Calculated properties

According to CCSD(T)//ωB97X-D3(BJ), the gas-phase dissociative ionization e⁻ + SnMe3(OSiH3) → SnMe2(OSiH3)⁺ + CH3 + 2 e⁻ (remark: not checked against measurements) has a thermochemical reaction threshold ΔE(0 K) of 9.70 eV.

At the PBE0-D3(BJ)//ωB97X-D3(BJ) level, the gas-phase dissociative ionization e⁻ + Ni(allyl)(hfac) → Ni(allyl) + hfac⁺ (rearranged) + 2 e⁻ (hfac: hexafluoroacetylacetonato) (remark: not checked against measurements) shows a thermochemical reaction threshold ΔE(0 K) of 14.88 eV.

According to PBE0-D3(BJ)//ωB97X-D3(BJ), the gas-phase dissociative ionization e⁻ + Co(CO)(NO)(PMe3) → Co(CO)(PMe3) + NO⁺ + 2 e⁻ (remark: not checked against measurements) has a thermochemical reaction threshold ΔE(0 K) of 11.59 eV.

According to ωB97M-V//ωB97X-D3(BJ), the gas-phase ion-pair formation e⁻ + RuH(hfac)(CO)2 → RuH(hfac)(CO)⁻ + CO⁺ + e⁻ (hfac: hexafluoroacetylacetonato) (remark: not checked against measurements) has a thermochemical reaction threshold ΔE(0 K) of 14.01 eV.